Computed values

r2SCAN+rVV10//rev-vdW-DF2 gives CH$_3$CH$_2$OH* → CH$_3$CH$_2$O* + H* on Ru(0001) at a p-cymene precoverage of 0.6 nm⁻² (1.59 nm² cell, cymene: p-cymene) (remark: the same calculation in rev-vdW-DF2 missed its lab check on clean surfaces' barriers) a transition-state energy relative to the adsorbed reactant of 0.54 eV and an E$_a$,rev (from separately adsorbed products) of 1.32 eV.
RPBE//rev-vdW-DF2 predicts that the cleavage reaction H$_2$O$_2$(a) → 2 OH(a) on the CO-covered Rh(111) facet (9.9 CO per square nanometre) (cell cross-section 1.01 nm^2) (remark: the reactant is unbound in this method, so this means little) has a transition-state energy relative to the adsorbed reactant of 0.31 eV.